Zn4SSe3 (P3m1), -0.5% biaxial strain in the (0001) plane / DFT-r2SCAN / volume: 21.8 Å³/atom
lead tin magnesium telluride (Pb2Sn2MgTe5) (R3m) / r2SCAN+SOC / volume: 32.4 Å³/atom